First-principles data

When a C atom (in C4H10AlO; bonded to H, O and 2 C) of the adsorbed product of the step O-H* + AlMe2(OiPr) → O-AlMe(OiPr)* + CH4 on OH-terminated α-cristobalite SiO2(101) bearing 4.9 single Si–OH groups per square nanometer (coverage 0.61 per nm²) is calculated with HSE06 ΔSCF on r2SCAN+rVV10 geometries (remark: not checked against measurements; the product may have lower forms), the C 1s binding energy shift relative to C bonded to H, O and 2 C in gas-phase AlMe2(OiPr) is -0.17 eV.